low-density amorphous InGaZnO4 (5.24 g/cm³), Zn atom (neighbours O at 1.90, 1.95 and 2.06 Å; H at 1.64 Å; nearest metal Zn at 2.82 Å; 1.64 Å from the defect) at an O vacancy holding one H (charge 0; as H on metal; the missing O was bonded to 1 Ga and 2 Zn; nearest metals Ga at 1.8 Å, Zn at 1.9 Å, Zn at 2.1 Å, Zn at 2.8 Å and Zn at 3.8 Å) | HSE06 on r2SCAN geometries (remark: not checked against measurements; a learned potential made the glass; it may ionize in a larger cell; the isotropic part lacks core polarization; this form is never the stable one in HSE06) | isotropic ⁶⁷Zn hyperfine coupling constant 38.2 MHz | smallest-magnitude principal component of the zinc-67 hyperfine interaction 34.8 MHz | zinc-67 principal hyperfine parameter A of intermediate magnitude 36.2 MHz | ⁶⁷Zn hyperfine tensor eigenvalue of greatest magnitude 43.7 MHz